We ran r²SCAN+rVV10 on Rb₂Hg₂SnI₄ (No. 139) and found that its colour CIELAB (L*) is 59, its colour CIELAB (a*) is -3, its colour CIELAB (b*) is 5 and its colour CIELAB (C*) is 6.